Simulation summary

- intermetallic La2Pt8NiPd (space group P-6m2, No. 187): LAK (remark: doubtful: it includes the strain energy of another functional's geometry) energy of mixing from LaPt4Ni and LaPt4Pd in the P6/mmm structure 20.28 meV/atom